At the rev-vdW-DF2 level, the reaction of gaseous W(CO)6 with 2 SiH3N(CH3)2(g) to give solid WSi2, 2 HN(CH3)2(g), 6 CO(g) and 2 H2(g) (remark: this method missed its lab check, putting depositions too far uphill) shows an electronic reaction energy of 4.15 eV, a reaction free energy with each gas at 1 bar (200 °C) of -0.52 eV, a reaction free energy with each gas at 1 bar (300 °C) of -1.44 eV and a reaction free energy with each gas at 1 bar (400 °C) of -2.34 eV.

At the optB88-vdW//rev-vdW-DF2 level, the reaction Cu(hfac)2(g) + 2 [Al(N(CH3)2)3]2(g) + 4 H2(g) → CuAl2(s) + 2 Al(N(CH3)2)2(hfac)(g) + 8 HN(CH3)2(g) (hfac: hexafluoroacetylacetonate) (remark: this method missed its lab check, putting depositions too far uphill) shows an electronic reaction energy of 1.34 eV, a reaction free energy with each gas at 1 bar (200 °C) of -1.49 eV, a reaction free energy with each gas at 1 bar (300 °C) of -2.19 eV and a reaction free energy with each gas at 1 bar (400 °C) of -2.87 eV.

According to r2SCAN+rVV10//rev-vdW-DF2, the reaction Rh(hfac)(CO)2(g) + 2 NH3(g) → Rh(s) + CF3CHO(g) + 2 HCN(g) + 3 CO(g) + 1/2 H2(g) + 3 HF(g) (hfac: hexafluoroacetylacetonate) (remark: this method missed its lab check, putting depositions too far uphill) has an electronic reaction energy of 6.14 eV, a reaction free energy with each gas at 1 bar (200 °C) of 0.67 eV, a reaction free energy with each gas at 1 bar (300 °C) of -0.34 eV and a reaction free energy with each gas at 1 bar (400 °C) of -1.34 eV.

According to rev-vdW-DF2, the reaction Ir(MeCp)(cod)(g) + 75/4 O2(g) → Ir(s) + 14 CO2(g) + 19/2 H2O(g) (cod: 1,5-cyclooctadiene) (remark: this method missed its lab check, putting depositions too far uphill) has an electronic reaction energy of -77.97 eV, a reaction free energy with each gas at 1 bar (200 °C) of -79.97 eV, a reaction free energy with each gas at 1 bar (300 °C) of -80.48 eV and a reaction free energy with each gas at 1 bar (400 °C) of -81.00 eV.

At the rev-vdW-DF2 level, the reaction 2 Ni(Me-amd)2(g) + SiH3Cl(g) → Ni2Si(s) + 3 HMe-amd(g) + CH3NCCH2(g) + HCN(g) + H2(g) + HCl(g) (HMe-amd: N,N'-dimethylacetamidine, Me-amd: N,N'-dimethylacetamidinate) (remark: this method missed its lab check, putting depositions too far uphill) shows an electronic reaction energy of 0.01 eV, a reaction free energy with each gas at 1 bar (200 °C) of -2.98 eV, a reaction free energy with each gas at 1 bar (300 °C) of -3.56 eV and a reaction free energy with each gas at 1 bar (400 °C) of -4.14 eV.

At the rev-vdW-DF2 level, the reaction Mo(PhEt)2(g) + 1/4 (CH3)3CNH2(g) → Mo(s) + 11/2 CH3CCH(g) + 1/4 CH3CN(g) (PhEt: ethylbenzene) (remark: this method missed its lab check, putting depositions too far uphill) shows an electronic reaction energy of 10.44 eV, a reaction free energy with each gas at 1 bar (200 °C) of 5.72 eV, a reaction free energy with each gas at 1 bar (300 °C) of 4.84 eV and a reaction free energy with each gas at 1 bar (400 °C) of 3.97 eV.

At the rev-vdW-DF2 level, the reaction 6 AlH3(N(CH3)3)(g) + 1/2 [ScI3]2(g) → Al3Sc(s) + 3 AlI(g) + 6 N(CH3)3(g) + 9 H2(g) (remark: this method missed its lab check, putting depositions too far uphill) shows an electronic reaction energy of 4.64 eV, a reaction free energy with each gas at 1 bar (200 °C) of -2.72 eV, a reaction free energy with each gas at 1 bar (300 °C) of -4.14 eV and a reaction free energy with each gas at 1 bar (400 °C) of -5.57 eV.

At the optB88-vdW//rev-vdW-DF2 level, the reaction 1/2 [NiCl2]2(g) + 1/2 SiH2Cl2(g) → Ni(s) + 1/2 SiCl4(g) + HCl(g) (remark: this method missed its lab check, putting depositions too far uphill) shows an electronic reaction energy of -1.55 eV, a reaction free energy with each gas at 1 bar (200 °C) of -1.62 eV, a reaction free energy with each gas at 1 bar (300 °C) of -1.63 eV and a reaction free energy with each gas at 1 bar (400 °C) of -1.65 eV.

At the RPBE//rev-vdW-DF2 level, the reaction Ti(N(CH3)2)2Cl2(g) + 11/3 Al(CH3)3(g) + 9/2 H2(g) → Al3Ti(s) + 2/3 AlCl3(g) + 2 CH3NCH2(g) + 11 CH4(g) (remark: this method missed its lab check, putting depositions too far uphill) shows an electronic reaction energy of -5.61 eV, a reaction free energy with each gas at 1 bar (200 °C) of -6.74 eV, a reaction free energy with each gas at 1 bar (300 °C) of -7.09 eV and a reaction free energy with each gas at 1 bar (400 °C) of -7.41 eV.

At the RPBE//rev-vdW-DF2 level, the reaction Mo((CH3)3CN)2(N(CH3)2)2(g) + 2/3 Si3H8(g) → MoSi2(s) + (CH3)3CNH2(g) + CH3C(CH2)CH3(g) + 2 CH3NCH2(g) + 19/6 H2(g) + 1/2 N2(g) (remark: this method missed its lab check, putting depositions too far uphill) shows an electronic reaction energy of -0.07 eV, a reaction free energy with each gas at 1 bar (200 °C) of -4.27 eV, a reaction free energy with each gas at 1 bar (300 °C) of -5.04 eV and a reaction free energy with each gas at 1 bar (400 °C) of -5.82 eV.

At the optB88-vdW//rev-vdW-DF2 level, the reaction NiCp(NO)(g) + SiH2Cl2(g) → NiSi(s) + 2/3 CpH(g) + 1/3 C2H2(g) + CO(g) + 1/6 H2(g) + 1/2 N2(g) + 2 HCl(g) (remark: this method missed its lab check, putting depositions too far uphill) shows an electronic reaction energy of 0.35 eV, a reaction free energy with each gas at 1 bar (200 °C) of -1.64 eV, a reaction free energy with each gas at 1 bar (300 °C) of -2.01 eV and a reaction free energy with each gas at 1 bar (400 °C) of -2.38 eV.

According to optB88-vdW//rev-vdW-DF2, the reaction Ru(acac)2(CO)2(g) + 1/3 CH3CH(CH3)OH(g) → Ru(s) + Hacac(g) + 1/3 CH3C(CH3)O(g) + 10/3 CH2CO(g) + 1/3 CO2(g) (Hacac: acetylacetone (enol), acac: acetylacetonate) (remark: this method missed its lab check, putting depositions too far uphill) has an electronic reaction energy of 4.90 eV, a reaction free energy with each gas at 1 bar (200 °C) of 1.50 eV, a reaction free energy with each gas at 1 bar (300 °C) of 0.88 eV and a reaction free energy with each gas at 1 bar (400 °C) of 0.26 eV.

According to RPBE//rev-vdW-DF2, the reaction 2 WOF4(g) + 3 SiCl4(g) + 6 H2(g) → W(s) + WO2F2(g) + 3 SiF2(g) + 12 HCl(g) (remark: this method missed its lab check, putting depositions too far uphill) has an electronic reaction energy of 8.72 eV, a reaction free energy with each gas at 1 bar (200 °C) of 4.39 eV, a reaction free energy with each gas at 1 bar (300 °C) of 3.51 eV and a reaction free energy with each gas at 1 bar (400 °C) of 2.65 eV.

According to optB88-vdW//rev-vdW-DF2, the reaction 3 Ir(EtCp)(cod)(g) + 5/2 Si2H6(g) → Ir3Si5(s) + 3 cyclo[C(CHCH3)CHCHCHCH](g) + 3 CHCCCH(g) + 6 C2H2(g) + 18 H2(g) (cod: 1,5-cyclooctadiene) (remark: this method missed its lab check, putting depositions too far uphill) has an electronic reaction energy of 25.74 eV, a reaction free energy with each gas at 1 bar (200 °C) of 5.07 eV, a reaction free energy with each gas at 1 bar (300 °C) of 1.50 eV and a reaction free energy with each gas at 1 bar (400 °C) of -2.13 eV.

At the rev-vdW-DF2 level, the reaction TaCp(CO)4(g) + 2 SiH3CH3(g) → TaSi2(s) + 7/3 CH3CCH(g) + 4 CO(g) + 23/6 H2(g) (remark: this method missed its lab check, putting depositions too far uphill) shows an electronic reaction energy of 7.03 eV, a reaction free energy with each gas at 1 bar (200 °C) of 1.75 eV, a reaction free energy with each gas at 1 bar (300 °C) of 0.78 eV and a reaction free energy with each gas at 1 bar (400 °C) of -0.19 eV.

At the optB88-vdW//rev-vdW-DF2 level, the reaction Ni(tmeda)Cl2(g) + 6 SiH3Cl(g) → NiSi2(s) + tmeda(g) + 4 SiCl2(g) + 9 H2(g) (tmeda: tetramethylethylenediamine) (remark: this method missed its lab check, putting depositions too far uphill) shows an electronic reaction energy of 3.43 eV, a reaction free energy with each gas at 1 bar (200 °C) of -1.38 eV, a reaction free energy with each gas at 1 bar (300 °C) of -2.26 eV and a reaction free energy with each gas at 1 bar (400 °C) of -3.15 eV.

According to rev-vdW-DF2, the reaction RhCl(CO)2(g) + 4/3 Al(CH3)3(g) → RhAl(s) + 1/3 AlCl3(g) + 2 CO(g) + 4 CH3(g) (remark: this method missed its lab check, putting depositions too far uphill) has an electronic reaction energy of 4.49 eV, a reaction free energy with each gas at 1 bar (200 °C) of 1.69 eV, a reaction free energy with each gas at 1 bar (300 °C) of 1.19 eV and a reaction free energy with each gas at 1 bar (400 °C) of 0.70 eV.

At the optB88-vdW//rev-vdW-DF2 level, the reaction 9 AlH3(N(CH3)3)(g) + Co2(CO)8(g) → Co2Al9(s) + 9 N(CH3)3(g) + 8 CO(g) + 27/2 H2(g) (remark: this method missed its lab check, putting depositions too far uphill) shows an electronic reaction energy of 4.43 eV, a reaction free energy with each gas at 1 bar (200 °C) of -8.87 eV, a reaction free energy with each gas at 1 bar (300 °C) of -11.42 eV and a reaction free energy with each gas at 1 bar (400 °C) of -13.98 eV.

At the optB88-vdW//rev-vdW-DF2 level, the reaction 1/2 IrAl(s) + Al(CH3CH(CH2)CH3)3(g) → 1/2 IrAl3(s) + 21/4 C(s) + 27/4 CH4(g) (remark: this method missed its lab check, putting depositions too far uphill) shows an electronic reaction energy of -2.94 eV, a reaction free energy with each gas at 1 bar (200 °C) of -6.82 eV, a reaction free energy with each gas at 1 bar (300 °C) of -7.54 eV and a reaction free energy with each gas at 1 bar (400 °C) of -8.23 eV.

At the optB88-vdW//rev-vdW-DF2 level, the reaction Co(CO)3(NO)(g) + 2 SiH4(g) → CoSi2(s) + 3 CO(g) + 3/2 H2(g) + NH3(g) + H2O(g) (remark: this method missed its lab check, putting depositions too far uphill) shows an electronic reaction energy of -1.81 eV, a reaction free energy with each gas at 1 bar (200 °C) of -3.70 eV, a reaction free energy with each gas at 1 bar (300 °C) of -4.13 eV and a reaction free energy with each gas at 1 bar (400 °C) of -4.56 eV.

At the optB88-vdW//rev-vdW-DF2 level, the reaction 1/2 [RhCl(CO)2]2(g) + 4/3 SiH3CH3(g) → RhSi(s) + 1/3 SiHCl3(g) + 2 CO(g) + 11/6 H2(g) + 4/3 CH3(g) (remark: this method missed its lab check, putting depositions too far uphill) shows an electronic reaction energy of 2.06 eV, a reaction free energy with each gas at 1 bar (200 °C) of -0.51 eV, a reaction free energy with each gas at 1 bar (300 °C) of -0.98 eV and a reaction free energy with each gas at 1 bar (400 °C) of -1.45 eV.

According to RPBE//rev-vdW-DF2, the reaction Ni(CH2CHCH2)Cp(g) + 1.089 AlH(CH3)2(g) → NiAl(s) + 0.08929 AlCp(g) + 1.946 CpH(g) + 11/4 H2(g) (remark: this method missed its lab check, putting depositions too far uphill) has an electronic reaction energy of -0.58 eV, a reaction free energy with each gas at 1 bar (200 °C) of -2.14 eV, a reaction free energy with each gas at 1 bar (300 °C) of -2.39 eV and a reaction free energy with each gas at 1 bar (400 °C) of -2.64 eV.

According to optB88-vdW//rev-vdW-DF2, the reaction Nb(N(CH3)2)5(g) + 2 SiH3CH3(g) → NbSi2(s) + 5 CH3NCH2(g) + 9/2 H2(g) + 2 CH4(g) (remark: this method missed its lab check, putting depositions too far uphill) has an electronic reaction energy of 4.63 eV, a reaction free energy with each gas at 1 bar (200 °C) of -1.80 eV, a reaction free energy with each gas at 1 bar (300 °C) of -2.97 eV and a reaction free energy with each gas at 1 bar (400 °C) of -4.14 eV.

According to optB88-vdW//rev-vdW-DF2, the reaction Co(iPr-amd)2(g) + 9 H2(g) → Co(s) + 4 HCN(g) + 12 CH4(g) (iPr-amd: N,N'-diisopropylacetamidinate) (remark: this method missed its lab check, putting depositions too far uphill) has an electronic reaction energy of -2.50 eV, a reaction free energy with each gas at 1 bar (200 °C) of -7.25 eV, a reaction free energy with each gas at 1 bar (300 °C) of -8.33 eV and a reaction free energy with each gas at 1 bar (400 °C) of -9.36 eV.

According to rev-vdW-DF2, the reaction 3 Rh(acac)3(g) + 4 SiH3CH3(g) → Rh3Si4(s) + 9 CH3CCH(g) + 35/4 CH2CO(g) + 9/2 CO(g) + 12 H2(g) + 19/4 H2O(g) (acac: acetylacetonate) (remark: this method missed its lab check, putting depositions too far uphill) has an electronic reaction energy of 32.91 eV, a reaction free energy with each gas at 1 bar (200 °C) of 5.67 eV, a reaction free energy with each gas at 1 bar (300 °C) of 0.76 eV and a reaction free energy with each gas at 1 bar (400 °C) of -4.14 eV.

According to r2SCAN+rVV10//rev-vdW-DF2, the reaction TiCpCl3(g) + 9/2 [AlH(CH3)2]2(g) → TiAl(s) + AlCp(g) + 6 Al(CH3)3(g) + AlCl3(g) + 9/2 H2(g) (remark: this method missed its lab check, putting depositions too far uphill) has an electronic reaction energy of 5.45 eV, a reaction free energy with each gas at 1 bar (200 °C) of 0.28 eV, a reaction free energy with each gas at 1 bar (300 °C) of -0.70 eV and a reaction free energy with each gas at 1 bar (400 °C) of -1.67 eV.

At the RPBE//rev-vdW-DF2 level, the reaction 8 Al(CH3CH(CH2)CH3)3(g) + TaI5(g) → Al3Ta(s) + 5 Al(CH3CH(CH2)CH3)2I(g) + 14 CH3C(CH2)CH3(g) + 7 H2(g) (remark: this method missed its lab check, putting depositions too far uphill) shows an electronic reaction energy of 2.86 eV, a reaction free energy with each gas at 1 bar (200 °C) of -11.31 eV, a reaction free energy with each gas at 1 bar (300 °C) of -13.85 eV and a reaction free energy with each gas at 1 bar (400 °C) of -16.39 eV.

According to rev-vdW-DF2, the reaction 1/2 Rh(s) + H2O2(g) → 1/2 RhO2(s) + H2O(g) (remark: not checked against measurements) has an electronic reaction energy of -2.43 eV, a reaction free energy with each gas at 1 bar (200 °C) of -2.30 eV, a reaction free energy with each gas at 1 bar (300 °C) of -2.27 eV and a reaction free energy with each gas at 1 bar (400 °C) of -2.24 eV.

According to rev-vdW-DF2, the reaction Al(C2H5)3(g) + RuO4(g) → RuAl(s) + 3/2 C2H4(g) + 3/2 C2H6(g) + 2 O2(g) (remark: this method missed its lab check, putting depositions too far uphill) has an electronic reaction energy of 2.23 eV, a reaction free energy with each gas at 1 bar (200 °C) of 0.25 eV, a reaction free energy with each gas at 1 bar (300 °C) of -0.14 eV and a reaction free energy with each gas at 1 bar (400 °C) of -0.52 eV.

According to optB88-vdW//rev-vdW-DF2, the reaction Ru(dmbd)(CO)3(g) + 6 Al(C2H5)3(g) → RuAl6(s) + dmbd(g) + 9 C2H4(g) + 9 C2H6(g) + 3 CO(g) (dmbd: 2,3-dimethylbutadiene) (remark: this method missed its lab check, putting depositions too far uphill) has an electronic reaction energy of 2.51 eV, a reaction free energy with each gas at 1 bar (200 °C) of -7.11 eV, a reaction free energy with each gas at 1 bar (300 °C) of -8.97 eV and a reaction free energy with each gas at 1 bar (400 °C) of -10.79 eV.

According to RPBE//rev-vdW-DF2, the reaction 3 Mo(PF3)6(g) + 1/2 Si2H6(g) → Mo3Si(s) + 18 PF3(g) + 3/2 H2(g) (remark: this method missed its lab check, putting depositions too far uphill) has an electronic reaction energy of 4.23 eV, a reaction free energy with each gas at 1 bar (200 °C) of -9.44 eV, a reaction free energy with each gas at 1 bar (300 °C) of -12.00 eV and a reaction free energy with each gas at 1 bar (400 °C) of -14.52 eV.

At the optB88-vdW//rev-vdW-DF2 level, the reaction Co(EtCp)2(g) + Al(C2H5)3(g) → CoAl(s) + 2 cyclo[C(CHCH3)CHCHCHCH](g) + 2 C2H4(g) + C2H6(g) + 3/2 H2(g) (remark: this method missed its lab check, putting depositions too far uphill) shows an electronic reaction energy of 1.86 eV, a reaction free energy with each gas at 1 bar (200 °C) of -1.51 eV, a reaction free energy with each gas at 1 bar (300 °C) of -2.11 eV and a reaction free energy with each gas at 1 bar (400 °C) of -2.71 eV.